Simulation summary

one-shot HSE06 on r2SCAN+rVV10 orbitals and geometries run on free-standing (01-11) film of 6 cation layers cut from hexagonal (P-3m1) La2O3, indexed on a 3.9 × 3.9 × 6.1 Å cell, 2×1 cell, with 3 × (O replaced by NH) on each face per 55 Å² cell (remark: not checked against measurements) finished: surface formation energy (mean of both faces, relative to the crystal and free NH3 and H2O at 0 K) = 1.98 J/m^2, energy relative to the bulk hexagonal (P-3m1) phase and free NH3 and H2O at 0 K = 563.7 meV per cation, E(products) − E(reactants) per O replaced by NH when the bare slab reacts with NH3 and liberates H2O = 1.488 eV
PBEsol on HSE06 geometries run on diamond cubic elemental silicon in Fd-3m, #227, substitutional In atom, charge 0, spin 1/2, about Cs symmetry, nucleus: Si with 4 Si at 2.34 to 2.36 Å, 6.16 Å from the atom with the most spin (remark: the cell is far too small for this state) finished: net spin within the atom's Voronoi cell = 0.015 electrons
PBEsol run on clean Si0.75Ge0.25(001)-2×1, band of the wag of SiH2 bonded to two Si (mixed with the twist of SiH2 bonded to two Si; one mode per cell) at the reacting site after the step Si2H6(g) → Si2H5* + H* (at the two atoms of one dimer (bare Si and bare Si)), 2.4 nm² cell (remark: not checked against measurements; the product may have lower forms; rough, from few k-points) finished: sum of the two in-plane components of the infrared intensity per cell = 330 km/mol
ωB97M-V//ωB97X-D3(BJ) run on gaseous Ru(N2), name: (dinitrogen)ruthenium finished: Ru(4d) character of the hole left by vertical ionisation = 99 %, RMS radius of the vertically ionized orbital = 1.1 Å
PBEsol ΔSCF on r2SCAN+rVV10 geometries run on (101) surface of α-cristobalite SiO2 with a single-silanol density of 4.9 nm⁻², C atom (in C4H10AlO4; bonded to H, O and 2 C) of the adsorbed product of the step O-AlMe(OiPr)* + O3 → O-Al(OiPr)(CH2-OOOH)* (earlier: AlMe2(OiPr) monomer binds at O-H and loses Me as CH4), coverage 0.61 per nm² (remark: not checked against measurements; the product may have lower forms) finished: C 1s binding energy shift relative to C bonded to H, O and 2 C in gas-phase AlMe2(OiPr) = -0.04 eV
ωB97M-V//ωB97X-D3(BJ) run on the gas-phase dissociative ionization e⁻ + ClO3 → ClO2⁺ + O + 2 e⁻ (remark: not checked against measurements) finished: thermodynamic threshold energy at 0 K = 12.05 eV
B2GP-PLYP-D3(BJ)//ωB97X-D3(BJ) run on the gas-phase dissociation Mo(cod) → Mo + cod, cod: 1,5-cyclooctadiene (remark: not checked against measurements) finished: BDE(0 K) = 2.03 eV
LC-ωPBE-D3(BJ)/SMD//B3LYP-D4 run on the aqueous cleavage of the Sn-O bond of Sn(OH)3-OIn(OH)2(H2O) (a cluster model of an oxide of In, Ga, Zn or Sn, such as IGZO or ITO) by oxalic acid, 3 further explicit waters, etchant at 1 mol/L, a path on which the metal first binds the new group (remark: this method missed its lab check; the metal has fewer neighbors than in many solids, so may react far more easily than its film; the metal may hold too few waters; ωB97M-V's barriers on metals are below measured ones; forms with a further bridge, which can be much lower, were left out) finished: Gibbs free energy barrier at 25 °C (largest rise from the reactants or any preceding minimum) = 70.8 kJ/mol, log10(k_Eyring/s⁻¹) per bond at 25 °C with 1 mol/L etchant = 0.4
harmonic transition-state theory on optB88-vdW//rev-vdW-DF2 run on surface reaction CN(ad) → C(ad) + N(ad) on Rh(111) with coadsorbed carbon at 4.0 atoms/nm², 1.01 nm² cell (remark: the same calculation in rev-vdW-DF2 missed its lab check on clean surfaces' barriers; the layer rearranges into a higher form than its reference, and a lower one may exist) finished: lg(k_fwd/s⁻¹) at 200 °C = -8.1, lg(k_fwd/s⁻¹) at 300 °C = -4.6, lg(k_fwd/s⁻¹) at 400 °C = -2.2
RPBE//r2SCAN+rVV10 run on bare monoclinic HfO2(-111), reaction Hf(dmae)* + Hdmae(g) → Hf(dmae)2* + H* (on O) (dmae = 2-dimethylaminoethoxide) at a top Hf atom (originally bonded to 6 O), 1.31 nm² cell (remark: not checked against measurements; a state may be metastable; crowded by its periodic images) finished: reaction energy for uptake of the ligand = -0.16 eV
r2SCAN run on InGaZnO4 (amorphous), In atom (with a share of the trapped electrons; neighbours O at 2.08, 2.19, 2.27 and 2.47 Å; nearest metal In at 2.82 Å; 1.87 Å from the defect) at an O vacancy (charge 0; the missing O was bonded to 3 In and 1 Ga; nearest metals In at 1.9 Å, In at 2.0 Å, In at 2.5 Å, Ga at 2.5 Å and Ga at 2.9 Å) (remark: a learned potential made the glass) finished: change in atomic-sphere s occupancy Δns (same atom, with the defect minus without) = 0.20
LAK on r2SCAN geometries run on amorphous mixed oxide of indium, gallium and zinc in the atomic proportions 5:1:6, O atom (of a hydroxyl; neighbours In at 2.15 Å (which has 6 O), In at 2.19 Å (6 O), In at 2.37 Å (5 O); H at 0.971 Å; 0.97 Å from the defect) at interstitial H (charge +1; as a hydroxyl; nearest metals In at 2.6 Å, In at 2.6 Å, In at 2.7 Å, In at 2.8 Å and Zn at 3.5 Å) (remark: such values missed their lab check; a learned potential made the glass; includes a lasting rearrangement of the glass) finished: ¹⁷O QCC (C_Q) = -7.21 MHz, quadrupole asymmetry parameter η = 0.22
r2SCAN run on amorphous mixed oxide of indium, gallium and zinc in the atomic proportions 2:1:3, Zn atom (bonded to 5 O; to 4 O without the defect; 3.77 Å from the defect) at an O vacancy (charge 0; the missing O was bonded to 2 In and 2 Zn; nearest metals Zn at 1.6 Å, In at 1.7 Å, In at 2.4 Å, Zn at 2.4 Å and Zn at 3.7 Å) (remark: not checked against measurements; a learned potential made the glass; with the core hole its sign may differ) finished: Zn 1s binding energy shift in the initial-state approximation, relative to the Zn mean in the pristine film = -0.41 eV, Zn 1s binding energy shift in the initial-state approximation, relative to the same atom without the defect = -0.11 eV
r2SCAN run on oxygen interstitial defect in a-In-Zn-O, In/Zn = 1/3, charge -2, as an oxide ion, with O bonded to Zn at 1.95 Å, Zn at 2.02 Å, Zn at 2.04 Å, In at 2.27 Å (remark: a learned potential made the glass) finished: harmonic wavenumber of the highest localised defect vibration (host immobilised) = 515 cm⁻¹, AIM charge q(O) of that atom = -1.27 e
HSE06 ΔSCF on r2SCAN+rVV10 geometries run on hydroxylated wurtzite ZnO(0001), with 5.6 bridging OH per nm², O atom (in C5H7O2; bonded to C, and to Zn of the surface; one of 2 alike) of reacted acetylacetone (enol) (split into C5H7O2 (on Zn) and H (on O)), coverage 0.92 per nm² (remark: not checked against measurements; the slab has an unscreened polarization field; other products may be lower) finished: O 1s core-electron binding energy (CEBE) shift referenced to O attached to C in an isolated Hacac molecule = -2.27 eV
B2GP-PLYP-D3(BJ)//ωB97X-D3(BJ) run on dissociation of TiCl3(NCO) into TiCl2(NCO) and Cl in the gas phase (remark: not checked against measurements) finished: BDE(0 K) = 4.06 eV